{"compound": "Lu-substituted polar orthorhombic Hf0.5Zr0.5O2 with Lu on 6.25% of cation sites and 1.56% of the O sites vacant to compensate it", "system": "(001) film at -2% biaxial strain, one quasi-random Hf15Zr15Lu2O63 cell", "method": "r2SCAN+rVV10", "effective coordination number (ECN) of Lu": 6.3, "mean interatomic distance from Lu to its bonded neighbors [Å]": 2.198, "effective coordination number (ECN) of Hf": 6.7, "mean interatomic distance from Hf to its bonded neighbors [Å]": 2.115, "effective coordination number (ECN) of Zr": 6.7, "mean interatomic distance from Zr to its bonded neighbors [Å]": 2.127}